Computed values

Task: estimate the r²SCAN result for a substitutional Pt impurity in Ag in Fm-3m (1 in 27).
Answer: lattice constant a 4.095 Å, mean distance from the doped site to its 12 nearest neighbours 2.883 Å and change in volume per atom -0.756 %

Task: estimate the PBE+D3(BJ) result for Br substituting for Te (3-fold site) in PtPdTe2S2 in Pm (1 in 8) (remark: doubtful).
Answer: lattice constant c 6.728 Å

Task: estimate the GGA-PBE result for Li on the Na site (site 1 of 2) in Na3Ag2Cl5 in C2/m (1 in 9) (remark: doubtful).
Answer: substitution energy 0.11 eV

Task: estimate the GGA-PBE result for Se8Cl in P1 (close pair).
Answer: calculated widest gap near the Fermi level 1.230 eV and calculated gap between filled and empty levels 1.230 eV

Q: What does GGA-PBE give for a TiSiO4(0 1 0) slab in Cmmm (6.2 Å film) (remark: doubtful: it includes the strain energy of another functional's geometry)?
A: The surface energy is 0.59 J/m2.

Q: What does LDA give for PbZnSe2 in R3m?
A: The mean electron effective mass is 0.17 m_e.

Q: What does PBE0@PBE give for a neutral O vacancy (next to 1 Cd and 3 In) in MgCdIn4O8 in F-43m (28-atom cell)?
A: The calculated widest gap near the Fermi level is 1.902 eV and the calculated gap between filled and empty levels is 1.902 eV.

Q: What does GGA-PBEsol give for Cr on the Mn site in perovskite RbMnF3 (1 in 8)?
A: The net spin moment of the cell is 1 μB and the largest spin moment on one atom is 4.385 μB.

Q: What does GGA-PBEsol give for YGe2TaO8 in I-4 (remark: doubtful)?
A: The mean electron effective mass is 1.22 m_e.

Q: What does LDA give for the (0 1 0) face of sinoite (Si2N2O) (5.5 Å film)?
A: The ionization energy is 6.59 eV.

Q: What does vdW-DF2 give for a free-standing 2D crystal of Hf3ZrS12?
A: The electron affinity is 5.05 eV.

Task: estimate the GGA-PBE result for CsRbSnCl6 in F-43m.
Answer: transverse speed of sound in a polycrystal 1.220 km/s and elastic Debye temperature 126.2 K

Q: What does r²SCAN give for the (010) surface of Lu2Se3 in Immm (5.5 Å film)?
A: The ionization energy is 5.99 eV.

Q: What does GGA-PBEsol give for RbReN2F2 in C2/c (remark: doubtful)?
A: The hole mass (harmonic mean over directions) is 0.526 m_e.

Q: What does GGA-PBEsol give for a neutral O vacancy (site 2 of 2) in ScGaAl2O6 in R3 (40-atom cell)?
A: The mean outward shift of the defect site's first shell of neighbours is -0.048 Å and the largest shift of a host atom is 0.216 Å.

Q: What does PET-OMat-S (machine-learned potential) give for Cs2PbGeI6 in Fm-3m?
A: The volume is 47.6 Å³/atom.